DFT results

DFT (r2SCAN) run on W2Al4Si in C2/m, (112) slab finished: surface formation energy = 1.8 J m-2
DFT (r2SCAN) run on Bi3Th4PaO15 in R3m, (0001) slab finished: surface formation energy = 0.8 J m-2
DFT (PBEsol) run on Ti2Mn3Al in P6_3/mmc, (10-13) slab, NM calculation finished: surface formation energy = 2.8 J m-2
DFT (r2SCAN) run on Nb6Mn6ZnGaSi4 in P3, (0001) slab finished: surface formation energy = 2.3 J m-2
DFT (r2SCAN) run on La8Fe4Ti4SiAs3N12 in P4mm, (111) surface finished: surface formation energy = 1.3 J m-2
DFT (r2SCAN) run on SrAg2S2 in I4_1/amd, (100) slab finished: surface formation energy = 0.4 J m-2
DFT (r2SCAN) run on (NH4)3Ta3Cl10 in R-3m, (10-11) slab finished: surface formation energy = 0.1 J m-2
DFT (r2SCAN) run on Ba4Bi2O9 in P21/c, (201) surface finished: surface formation energy = 0.7 J m-2
DFT (r2SCAN) run on Cs4Mg3F10 in Cmce, (021) slab finished: surface formation energy = 0.4 J m-2
DFT (r2SCAN) run on FeRhAl2 in Pmmn, (001) surface finished: surface formation energy = 1.6 J m-2
DFT (r2SCAN) run on Tl2Sb2SeS3 in P-1, (1-10) slab finished: surface formation energy = 0.1 J m-2
DFT (r2SCAN) run on Hf2TaC2N in P63mc, (10-18) surface finished: surface formation energy = 2.6 J m-2
DFT (r2SCAN) run on KGaO2 (potassium metagallate) in I-42d, (100) slab finished: surface formation energy = 1.1 J m-2
DFT (r2SCAN) run on boron oxide-I, (01-11) slab finished: surface formation energy = 0.4 J m-2; vs measured: B2O3 (phase not stated): mean surface energy = 0.096 J/m² (solid)
DFT (r2SCAN) run on CaSiO3 in Imma, (130) surface, another cut finished: surface formation energy = 1.0 J m-2
DFT (r2SCAN) run on VBO4 in I-4, (112) surface finished: surface formation energy = 0.3 J m-2
DFT (r2SCAN) run on ThCo2 in I41/amd, (112) surface finished: surface formation energy = 1.5 J m-2
r2SCAN+U run on La5Cr5O14 in C2/c, (101) slab finished: surface formation energy = 1.5 J m-2
DFT (r2SCAN) run on LiAl(SeO4)2 in C2, (112) surface (remark: perhaps lowered by a distortion) finished: surface formation energy = 0.6 J m-2
DFT (r2SCAN) run on Li3Be2(PO4)F4 in I-4, (101) slab finished: surface formation energy = 0.6 J m-2
DFT (r2SCAN) run on Li5InO4 in Pmmn, (101) slab finished: surface formation energy = 0.8 J m-2
r2SCAN+rVV10 run on Mg3Sb4S9 in C2/m, (110) slab finished: surface formation energy = 0.5 J m-2
DFT (r2SCAN) run on Th14Hf7TiO44 in P1, (110) surface finished: surface formation energy = 1.5 J m-2
DFT (r2SCAN) run on antiperovskite Ca3SnO, (110) slab (remark: may be polar) finished: surface formation energy = 1.4 J m-2